Computed values

## bare C54-TiSi2(001), N atom (bonded to C and Ta) of intact adsorbed Ta(NtBu)(NEt2)3, coverage 0.64 per nm²
RPBE ΔSCF on r2SCAN+rVV10 geometries results
remark: its lab check passed, but had no case like this; the thin slab distorts; the surface is metastable, as it has a lower form; partly dissociated, with a bond stretched by over 18%; at best metastable, as a reacted form is lower; a bond of the surface opens
E_B(N 1s) (E_F = 0, calibrated to one experimental line): 396.89 eV

## Se-doped wurtzite Zn0.67Mg0.33O (4.17% anion substitution), fully relaxed, single Zn32Mg16O46Se2 SQS, single domain
PBEsol results
remark: not checked against measurements
piezoelectric tensor element e33: 1.42 C/m2
piezoelectric tensor element e31: -0.61 C/m2
piezoelectric tensor element e15: -0.45 C/m2
e31,f piezoelectric coefficient of a substrate-clamped film: -1.38 C/m2

## (101) surface of α-cristobalite SiO2 with 4.9 Q³ silanols/nm², band of the Si-O stretch of O bonded to La and Si (the higher in wavenumber of 2 such; one mode per cell) at the reacting site after the step La-O-H* + Hf(NMe2)4 → La-O-Hf(NMe2)3* + HNMe2 (earlier: LaCp3 binds at O-H and loses Cp as CpH, then H2O replaces the grafted group's Cp with OH, releasing CpH (twice)), simulation cell of 1.6 nm²
PBEsol results
remark: not checked against measurements; another conformer than in r2SCAN+rVV10; other bonds also changed, which the equation doesn't show; the product may have lower forms; rough, from few k-points
in-plane IR intensity per cell (x + y): 520 km/mol

## amorphous GaZnO_x (Ga/Zn = 2/1), Zn atom (bonded to 4 O; 3.38 Å from the defect) at an O vacancy holding one H (charge +1; as H on metal; the missing O was bonded to 3 Ga; nearest metals Ga at 1.7 Å, Ga at 2.1 Å, Ga at 3.0 Å, Ga at 3.0 Å and Zn at 3.1 Å)
r²SCAN results
remark: not checked against measurements; a learned potential made the glass; without the cell's charged background, about 0.2 eV higher per unit of positive charge; with the core hole its sign may differ
initial-state Zn 1s core-level shift (CLS) from the mean Zn binding energy in the defect-free film: -0.08 eV
Zn 1s BE shift (initial state only, same atom, defective minus pristine): 0.04 eV

## wurtzite GaN [P63mc], B on Ga's site next to F on N's site, charge +1, spin 1/2, about C1 symmetry, nucleus: Ga with 3 N at 1.91 to 1.92 Å and 1 F at 1.97 Å, 3.33 Å from the atom with the most spin
HSE06 results
remark: this charge is never the stable one
⁶⁹Ga quadrupole coupling constant: 59.9 MHz
electric field gradient asymmetry parameter: 0.09
spin-up minus spin-down electron count in the atom's Voronoi cell: 0.047 electrons
spin-up minus spin-down s occupation in the atom's PAW sphere: 0.005 electrons
p-orbital spin population in the atom's PAW sphere: 0.013 electrons
integrated d spin density inside the atomic PAW sphere: 0.002 electrons

## W at the coincidence interface of Cu(111) with N-terminated WC-type TaN(0001), one solute atom per 0.66 nm², matched at 4:3 surface cells, rotated by 30°, TaN strained by -0.6% and -0.6%
r²SCAN results
remark: this method missed its lab check; an idealized interface, with no sites tried inside the TaN; the two sides sheared, so it depends on the coverage; the fracture surfaces are metastable
solute-induced change in the work of separation per solute atom in the Rice-Wang model, solute on the TaN side after fracture (negative = embrittling): -0.49 eV
change in ideal work of separation per unit area on solute segregation, solute remaining on the TaN surface: -0.12 J/m²

## amorphous Ga2O3, Ga atom (bonded to 4 O; 3.60 Å from the defect) at interstitial H (charge -1; as H on metal; nearest metals Ga at 1.5 Å, Ga at 2.6 Å, Ga at 2.6 Å, Ga at 2.7 Å and Ga at 3.4 Å)
r²SCAN results
remark: not checked against measurements; a learned potential made the glass; usually not the lowest form at this charge; without the cell's charged background, about 0.2 eV higher per unit of positive charge; with the core hole its sign may differ
initial-state Ga 1s core-level shift (CLS) from the mean Ga binding energy in the defect-free film: -0.22 eV
Ga 1s BE shift (initial state only, same atom, defective minus pristine): -0.03 eV

## diffusion of the pair of substitutional Co and a vacancy on Si sites along the (114)[1-10] symmetric tilt grain boundary in C11b WSi2
PBEsol results
remark: not checked against measurements
segregation energy relative to the same defect in bulk WSi2 (negative = favourable): -4.72 eV

## wurtzite aluminum nitride, zinc at the aluminum position adjacent to germanium at the aluminum position, minimum-energy configuration at every charge state
r²SCAN results
remark: not checked against measurements
donor level (0/+) above E_v: 0.12 eV
linear pressure coefficient of ε(+1/0) − E_VBM: 1 meV/GPa
d(E_C − E_T)/dp, +1/0 level: 41 meV/GPa

## the reaction Ir(CH2CHCH2)(CO)3* → Ir(CH2CCH2)(CO)3* + H* on Ir(211) precovered with 7.7 O per nm², 1.82 nm² cell
rev-vdW-DF2 results
remark: this method missed its lab check on clean surfaces' barriers; an adsorbed state may be short-lived; it may split as it lands; the barrier may be too high, as the path starts above the reactants' lowest state
forward activation barrier from the adsorbed reactant: 0.78 eV

## homogeneous gas reaction in which TiH2Cl2 and AlH3 swap ligands to yield TiH3Cl and AlH2Cl
collision-limit rate theory on PBE0-D3(BJ)//ωB97X-D3(BJ) results
remark: not checked against measurements; no saddle was found, and the real rate may be far lower; the pair may be trapped as a complex
base-10 logarithm of an upper limit to the limiting high-pressure rate constant k_∞ in cm³ molecule⁻¹ s⁻¹ at 100 °C: -15.5
base-10 logarithm of an upper limit to the limiting high-pressure rate constant k_∞ in cm³ molecule⁻¹ s⁻¹ at 200 °C: -14.1
base-10 logarithm of an upper limit to the limiting high-pressure rate constant k_∞ in cm³ molecule⁻¹ s⁻¹ at 300 °C: -13.1
base-10 logarithm of an upper limit to the limiting high-pressure rate constant k_∞ in cm³ molecule⁻¹ s⁻¹ at 400 °C: -12.4

## IrO2 (iridium oxide) [No. 136], iron at the iridium position
PBEsol on r2SCAN geometries results
remark: not checked against measurements
solution energy of Fe relative to bulk Fe and bulk Ir: -1.01 eV

## an extra C atom in amorphous MoN, in one cell, at the most stable site, with nearby atoms Mo 2.07, Mo 2.10, Mo 2.13, Mo 2.17, Mo 2.22, Mo 2.29 Å away, without zero-point energy
PBEsol on rescaled r2SCAN geometries results
remark: not checked against measurements; a learned potential made the glass
E_s at the most stable site per atom (diamond reference): -0.20 eV

## Nb at the Ru(0001)/Si-terminated 3C-SiC(111) coincidence interface, most open Ru site substituted (one solute per 0.76 nm²), 4:3 commensurate cells, misorientation 30°, SiC strains 1.4% and 1.4%
r²SCAN results
remark: not checked against measurements; an idealized interface, with no sites tried inside the SiC
segregation energy relative to a substitutional site in bulk Ru (negative = favorable segregation): -1.00 eV

## monoclinic (P21/c) ZrO2 with Al on 6.25% of the cation sites and compensating vacancies on 1.56% of the O sites, with the dopants filling adjacent cation planes in turn, normal to the polar phase's c axis, stress-free, Zr30Al2O63 cell
r²SCAN results
mean static relative permittivity at constant strain: 19.5
lowest principal static dielectric constant at constant strain: 16.7
intermediate principal low-frequency dielectric constant at constant strain, ionic plus electronic: 19.8
maximum principal value of the clamped static dielectric tensor (constant strain): 21.9

## monoclinic hafnium oxide, copper interstitial adjacent to zirconium at the hafnium position, charge 0, spin 1/2, about C1 symmetry, nucleus: Hf with 7 O at 2.04 to 2.28 Å, 3.45 Å from the atom with the most spin
r2SCAN on HSE06 geometries results
remark: this charge is never the stable one
spin-up minus spin-down electron count in the atom's Voronoi cell: 0.020 electrons